Within optB86b-vdW on r2SCAN geometries, vacancy-mediated iron diffusion in V2N (space group #162) (on V's site, paired with a vacancy of V) (remark: not checked against measurements; activation energies built on it missed their lab check) is found to have an in-plane migration barrier, (001) plane of 2.44 eV, an upper bound on the 3D migration barrier of 2.65 eV and an energy of the highest solute–vacancy exchange transition state above the lowest-energy solute–vacancy pair of 1.99 eV. Within DFT-HSE06, Mo_i migration in GaN (path: the lowest for long-range travel within one plane, charge +2) (remark: a loosely converged saddle; not checked against measurements) is found to have a migration barrier of 1.54 eV. Within DFT-r2SCAN, F migration by the vacancy mechanism in rock-salt ZrN (space group Fm-3m) (path: the lowest for long-range travel, on N's site, paired with a vacancy of N) (remark: not checked against measurements) is found to have a migration barrier of 2.50 eV, a migration volume (positive if pressure raises the barrier) of 6.4 Å3, a strain derivative of the migration barrier for biaxial strain in the (001) plane (tensile positive), minimum over orientations of -236 meV/%, a highest slope of migration energy vs. tensile biaxial strain in the (001) plane among hop orientations of -101 meV/%, a min. dE_m/dε over orientations (uniaxial stress ∥ [100], tensile ε > 0) of -120 meV/% and a (∂Em/∂ε)_max over orientations, uniaxial stress along [100], tension positive of -8 meV/%. Vacancy-mediated germanium diffusion in Ta2N (space group #162) (on Ta's site, paired with a vacancy of Ta) was studied in DFT-r2SCAN (remark: not checked against measurements; activation energies built on it missed their lab check), where its diffusion barrier along [001] equals 3.89 eV, its upper bound on the 3D migration barrier equals 3.90 eV and its energy of the highest solute–vacancy exchange transition state above the lowest-energy solute–vacancy pair equals 3.89 eV. Within RPBE on r2SCAN geometries, vacancy-mediated beryllium diffusion in Ni3Si (space group #221) (on Ni's site, paired with a vacancy of Ni) (remark: not checked against measurements; an upper bound; activation energies built on it missed their lab check) is found to have a 3D migration barrier of 0.89 eV and an energy of the highest solute–vacancy exchange transition state above the lowest-energy solute–vacancy pair of 0.82 eV. Within DFT-r2SCAN, Σ3 (111)[1-10] symmetric tilt grain-boundary diffusion of the substitutional Mn–vacancy pair, vacancy on Ru sites, in CsCl-type RuAl (remark: not checked against measurements) is found to have a migration energy barrier in the [1-10] direction of 2.53 eV, a migration energy barrier in the [11-2] direction of 2.53 eV, an excess migration barrier over bulk for the easiest direction of 0.21 eV and a migration barrier in the easiest direction minus the bulk's, plus the segregation energy of -0.54 eV. Re_i migration in MoP (space group #187) was studied in optB86b-vdW on r2SCAN geometries (remark: not checked against measurements), where its in-plane migration barrier, (001) plane equals 0.69 eV, its 3D migration barrier equals 1.10 eV and its transition-state solution energy of Re, highest saddle, vs. elemental bulk Re equals 8.08 eV. Within optB86b-vdW on r2SCAN geometries, Be_i migration in Ta2C (space group #164) (remark: not checked against measurements) is found to have an in-plane migration barrier, (001) plane of 3.20 eV, an upper bound on the 3D migration barrier of 4.30 eV and a transition-state solution energy of Be, highest saddle, vs. elemental bulk Be of 4.90 eV.